Calculated properties

DFT-r2SCAN predicts that Ca₅Ge₂N₆ in C2/m, no. 12 has a mean electron mass of 0.36 m_e.